Simulation summary

AlN, vacancy on the Al sublattice paired with an Y-on-Al substitution, charge -3, atom: N with 3 Al at 1.77 to 2.13 Å and 1 Y at 2.08 Å, 2.1 Å from the defect by r2SCAN ΔSCF (remark: such values missed their lab check) => core-level N 1s binding-energy shift (relative to the perfect crystal) -2.97 eV, initial-state part of the N 1s shift (relative to the perfect crystal) -2.84 eV, final-state (screening) part of the N 1s shift (relative to the perfect crystal) -0.13 eV
hydroxylated monoclinic HfO2(-111), with 2.3 terminal OH and 2.3 bridging OH per nm², N atom (bonded to 2 C and Si, and to Hf of the surface) of intact adsorbed SiH2(NMe2)2, coverage 0.76 per nm² by r2SCAN ΔSCF on r2SCAN+rVV10 geometries (remark: not checked against measurements; a bond of the surface opens) => core-level N 1s binding-energy shift (relative to N bonded to 2 C and Si in gaseous SiH2(NMe2)2) -0.19 eV, initial-state part of the N 1s shift (relative to N bonded to 2 C and Si in gaseous SiH2(NMe2)2) 1.33 eV, final-state (screening) part of the N 1s shift (relative to N bonded to 2 C and Si in gaseous SiH2(NMe2)2) -1.52 eV
Si(100)-(2×1):H with H–Si–Si–H dimers, N atom (in C8H18N2Ni; bonded to 2 C and Ni; one of 2 alike) of the adsorbed product of the step Si-H* + Ni(iPr-amd)2 → Si-Ni(iPr-amd)* + HiPr-amd (iPr-amd = N,N'-diisopropylacetamidinato), 0.85 nm⁻² coverage by r2SCAN ΔSCF on r2SCAN+rVV10 geometries (remark: not checked against measurements; the product may have lower forms) => core-level N 1s binding-energy shift (relative to N bonded to 3 H in gaseous NH3) -3.07 eV, initial-state part of the N 1s shift (relative to N bonded to 3 H in gaseous NH3) 0.91 eV, final-state (screening) part of the N 1s shift (relative to N bonded to 3 H in gaseous NH3) -3.98 eV
amorphous HfO2 sandwiched between TiN(001) electrodes, N atom (bonded to 6 Ti at 2.05 to 2.20 Å; bonded to the added Ti; in the electrode's outer plane) at Ti on Hf's site (2.1 Å into the amorphous HfO2 from the electrode's outer plane) in a stack by PBEsol ΔSCF on r2SCAN geometries (remark: atoms' shifts narrowly missed their lab check; one small model of the interface; the stack has a lower, rebuilt form) => core-level N 1s binding-energy shift (relative to the same atom without the defect) 0.13 eV, initial-state part of the N 1s shift (relative to the same atom without the defect) 0.17 eV, final-state (screening) part of the N 1s shift (relative to the same atom without the defect) -0.04 eV
SiO2/Si3N4, N atom (bonded to 3 Si at 1.66 to 1.93 Å; 3.6 Å from the defect's centre; 4.0 Å into the amorphous Si3N4 from the other interface) at a Si dangling bond (backed by three N) with Sb in place of the Si (charge -2; 6.5 Å into the amorphous Si3N4 from the interface) in a stack by HSE06 ΔSCF (remark: atoms' shifts narrowly missed their lab check; one small model of the interface; the defect has rebonded away from its first site) => core-level N 1s binding-energy shift (relative to the mean line inside the amorphous Si3N4 without the defect) -2.42 eV
Ge(100)-(2×1):Cl with Cl–Ge–Ge–Cl dimers, N atom (in C8H24HfN4; bonded to 2 C and Hf; one of 3 alike) of reacted Hf(NMe2)4 (turned into C8H24ClHfN4 (with Cl from the slab, on Ge)), 0.78 nm⁻² coverage by HSE06 ΔSCF on r2SCAN+rVV10 geometries (remark: not checked against measurements; other products may be lower) => core-level N 1s binding-energy shift (relative to N bonded to 2 C and Hf in gaseous Hf(NMe2)4) -0.25 eV
pristine Cu2O(111), N atom (bonded to 2 C and Hf, and to Cu of the surface; one of 2 alike) of intact adsorbed HfCp(NMe2)3, 0.81 nm⁻² coverage by r2SCAN ΔSCF on r2SCAN+rVV10 geometries (remark: not checked against measurements; another termination may be more stable; the surface is metastable, as it has a lower form; partly dissociated, with a bond stretched by over 18%) => core-level N 1s binding-energy shift (relative to N bonded to 2 C and Hf in gaseous HfCp(NMe2)3, a mean over 3 such atoms) 0.34 eV, initial-state part of the N 1s shift (relative to N bonded to 2 C and Hf in gaseous HfCp(NMe2)3, a mean over 3 such atoms) 1.95 eV, final-state (screening) part of the N 1s shift (relative to N bonded to 2 C and Hf in gaseous HfCp(NMe2)3, a mean over 3 such atoms) -1.61 eV
Al2O3 layer on the (0001) surface of Al0.25Ga0.75N, N atom (bonded to 1 Al at 1.89 Å and 3 Ga at 1.95 to 1.97 Å; 3.9 Å from the defect's centre; 6.1 Å into the Al0.25Ga0.75N from the interface at the N face (000-1) of Al0.25Ga0.75N) at interstitial H (charge -1; 4.8 Å into the Al0.25Ga0.75N from the interface at the N face (000-1) of Al0.25Ga0.75N) in a stack by HSE06 ΔSCF (remark: atoms' shifts narrowly missed their lab check; one small model of the interface; the glass has partly ordered) => core-level N 1s binding-energy shift (relative to the same atom without the defect) -0.31 eV